Simulation summary

K₂La₃Ge₃ in P6₃/mcm by r2SCAN+rVV10 => magnetic moment 0.00 μB per atom
La₂CrO₆ in C2/c by r2SCAN+U => magnetic moment 0.00 μB per atom
CsSc16N16 in I4/mmm by DFT-r2SCAN => magnetic moment 0.00 μB per atom
Mg4Rh6PtAs6 in Im-3m by DFT-r2SCAN => magnetic moment 0.00 μB per atom
BeW₂N₄ in R3̄m by r2SCAN+rVV10 => magnetic moment 0.00 μB per atom
Hf₂GeTe₂ in R3̄m by r2SCAN+D4 => magnetic moment 0.00 μB per atom
LiIn₂AlSb₂Te₂ in P4̄m2 by r2SCAN+rVV10 => magnetic moment 0.00 μB per atom
MgS₂Br₄ in P2₁2₁2 by r2SCAN+rVV10 => magnetic moment 0.00 μB per atom